HfPt₂SSe₅, ultrathin sheet
functional: PW91
remark: doubtful
CBM depth below vacuum: 4.78 eV

In₆Se₅S, ultrathin sheet
functional: DFT (PBE)
remark: doubtful
CBM depth below vacuum: 4.45 eV

W3S4Se2, sheet
functional: HSE06@PBE
remark: doubtful
CBM depth below vacuum: 3.16 eV

Zn₂PCl, ultrathin sheet
functional: PBE+D3(BJ)
CBM depth below vacuum: 4.00 eV

HfPtSSe₃, ultrathin sheet
functional: r2SCAN meta-GGA
remark: doubtful
CBM depth below vacuum: 4.94 eV

PtPdSe₂S₂, ultrathin sheet, both in-plane lattice constants changed by +0.8%
functional: AM05
CBM depth below vacuum: 4.40 eV

ordered TiS₁.₅Se₀.₅, ultrathin sheet, same cell size and shape as Hf₂S₃Se
functional: r²SCAN+SOC
remark: doubtful: the cells may differ in a second way, such as a distortion that only some of them made, so their differences needn't come from the stated change
CBM depth below vacuum: 5.61 eV

BiSbTe₃, ultrathin sheet, both in-plane lattice constants changed by +1%
functional: DFT (PBE)
CBM depth below vacuum: 4.44 eV

GeBiSbS₄, ultrathin sheet, both in-plane lattice constants changed by +1%
functional: DFT-LDA
remark: doubtful
CBM depth below vacuum: 5.19 eV

molybdenum sulfide MoS₂, ultrathin sheet, uniaxial Δa/a_0 = +1% at fixed transverse dimensions, with a the shortest lattice vector
functional: DFT-LDA
CBM depth below vacuum: 4.24 eV

gallium scandium sulfide GaScS₃, ultrathin sheet
functional: DFT-LDA
CBM depth below vacuum: 5.85 eV

WS2, sheet
functional: DFT (PBE)
CBM depth below vacuum: 3.91 eV

ordered Hf₀.₅Zr₀.₅S₂, ultrathin sheet, both in-plane lattice constants changed by +1.5%
functional: DFT (PBE)
CBM depth below vacuum: 5.35 eV

ordered InTe₀.₂₅Se₀.₂₅S₀.₅, ultrathin sheet, uniaxial ΔL/L_0 = +1% along the in-plane direction orthogonal to a shortest lattice vector
functional: DFT (PBEsol)
remark: doubtful
CBM depth below vacuum: 4.47 eV

Ge2SbAlS5, sheet, +1.6% biaxial strain in its plane
functional: DFT (PBEsol)
remark: doubtful
CBM depth below vacuum: 4.37 eV

tin oxide SnO, ultrathin sheet, uniaxial Δa/a_0 = +3% at fixed transverse dimensions, with a the shortest lattice vector
functional: DFT (PBEsol)
CBM depth below vacuum: 2.57 eV

GaTe, sheet, +0.75% biaxial strain in its plane
functional: DFT (PBEsol)
CBM depth below vacuum: 3.85 eV

copper tungsten sulfide Cu₂WS₄, ultrathin sheet
functional: DFT (PBEsol)
CBM depth below vacuum: 4.10 eV

hafnium tin sulfide HfSnS₄, ultrathin sheet
functional: HSE06 hybrid DFT
CBM depth below vacuum: 6.07 eV

Bi2Sb4Se3Te6, sheet
functional: r2SCAN meta-GGA
CBM depth below vacuum: 4.40 eV

GeTe, sheet
functional: DFT (PBEsol)
CBM depth below vacuum: 3.48 eV

Bi₂Te₂Se, ultrathin sheet, both in-plane lattice constants changed by +1.6%
functional: PBE0@PBE
CBM depth below vacuum: 4.35 eV

In4Se3S, sheet
functional: HSE06@PBE
remark: doubtful
CBM depth below vacuum: 4.15 eV

HfZrSn4S12, sheet, +4% uniaxial strain along a shortest lattice vector
functional: LAK
CBM depth below vacuum: 5.50 eV

HfNI, ultrathin sheet, both in-plane lattice constants changed by -2%
functional: DFT (PBEsol)
CBM depth below vacuum: 3.91 eV

ordered GeS₀.₇₅Se₀.₂₅, ultrathin sheet
functional: DFT-LDA
CBM depth below vacuum: 3.72 eV

Mo2S3Se, sheet, -0.5% biaxial strain in its plane
functional: HSE06@PBE
remark: doubtful
CBM depth below vacuum: 3.35 eV

tungsten telluride WTe₂, ultrathin sheet
functional: HSE06@PBE
CBM depth below vacuum: 3.31 eV

Au₂SO₄, ultrathin sheet
functional: PBE+D3(BJ)-ATM
CBM depth below vacuum: 4.15 eV

As₂SeS₂, ultrathin sheet
functional: DFT (PBE)
CBM depth below vacuum: 3.73 eV

CdBiS2Cl, sheet
functional: HSE06@PBE
CBM depth below vacuum: 4.37 eV

PbSiCS, ultrathin sheet
functional: DFT (PBEsol)
remark: doubtful
CBM depth below vacuum: 3.90 eV